Computed values

rubidium lanthanum tungstate (RbLaW2O8) (space group #12), Ba_{Rb}
functional: r²SCAN with HSE06 band edges
remark: further charges may be stable
transition level above valence band (+1/0): 4.16 eV
transition level below conduction band (+1/0): 1.04 eV

sinoite (disilicon dinitride oxide), P_{Si}
functional: DFT-HSE06
transition level above valence band (+1/-1): 4.70 eV
transition level below conduction band (+1/-1): 1.89 eV